Calculated properties

## Ba2HgMoO6 (space group I4/m)
r2SCAN results
mean electron effective mass: 0.39 m_e

## BaSr2Ti3O9 (barium strontium titanium oxide) (space group P-3m1), +2.4% biaxial strain in the (0001) plane
PBEsol results
calculated smallest direct gap: 1.814 eV

## Ca2 Sb2 Se1 Sr2 (space group I4/mmm)
rSCAN results
volume: 35 Å³/atom

## Al5 As1 Ga1 P5 (space group P3m1), -1.2% biaxial strain in the (0001) plane
r2SCAN results
volume: 20 Å³/atom

## TiPtO4 (space group P-421m)
LDA results
calculated band gap: 0.8 eV

## NaCdI3 (sodium cadmium iodide) (space group R-3), +2% biaxial strain in the (0001) plane
HSE06 results
mean electron effective mass: 0.29 m_e

## LiP2VS6 (space group P2/c)
HSE06+D3(BJ) results
remark: not the ground state
largest spin moment on one atom: 1.882 μB

## Sc2CoGaGe (scandium cobalt gallium germanide) (space group C2/m), -3% uniaxial strain along [100]
vdW-DF-cx results
density of states within about 0.2 eV of the Fermi level: 0.657 states/eV per atom

## RhCu intermetallic (space group Pm-3m)
optB86b-vdW results
net magnetic moment: 0.4 μB/atom

## La2Mn3ZnSi4 (lanthanum manganese zinc silicide) (space group P-4m2), no spin
r2SCAN results
density of states within about 0.2 eV of the Fermi level: 1.017 states/eV per atom

## Mn2FeAs (space group F-43m), +1% uniaxial strain along [111]
PBEsol results
volume: 11 Å³/atom

## SrCu4P3 (strontium copper phosphide) (space group P4/mmm)
r2SCAN results
density: 5.883 g/cm³
mean distance to the nearest neighbour: 2.462 Å
lattice constant a: 4.072 Å
lattice constant c: 7.402 Å
mean distance from the Cu site to its 4 nearest neighbours: 2.403 Å

## TaB (space group Pnma)
r2SCAN+SOC results
density of states within about 0.2 eV of the Fermi level: 0.168 states/eV per atom

## WTi2Se6 (tungsten titanium selenide) (space group P-31m)
r2SCAN results
reflectance at 589 nm: 47.70 %
refractive index at 589 nm: 3.101
extinction coefficient at 589 nm: 2.627
refractive index at 193 nm: 1.340
extinction coefficient at 193 nm: 1.371

## Co4CuAg intermetallic (space group P4/mmm)
WC results
density of states within about 0.2 eV of the Fermi level: 0.938 states/eV per atom
spin polarisation near the Fermi level: -62.82 %
largest spin moment on one atom: 1.650 μB

## Na2CaHfTe4 (space group P2/m), -1% biaxial strain in the (010) plane
HSE06 results
calculated smallest direct gap: 0.945 eV
energy relative to the unstrained cell: 1.228 meV/atom
mean in-plane stress, positive in tension: -0.652 GPa